Computed values

Within PBEsol ΔSCF on r²SCAN+rVV10 geometries, a Mo atom (in C4H13MoN2; bonded to H and 2 N, and to O of the surface) of the adsorbed product of the step O-Mo(NMe2)3* → O-MoH(NMe2)2* + MeN=CH2 (earlier: Mo(NMe2)4 binds at O-H and loses NMe2 as HNMe2) on hydroxylated α-cristobalite SiO2(101) (single silanols, 4.9 OH/nm²) (adsorbed at an areal density of 0.61/nm²) (remark: not checked against measurements; not fully relaxed in its magnetic state; the product may have lower forms; less sure for a transition metal in a compound) is found to have a core-level Mo 3d5/2 binding-energy shift (relative to Mo bonded to 4 N in gaseous Mo(NMe2)4) of 1.44 eV.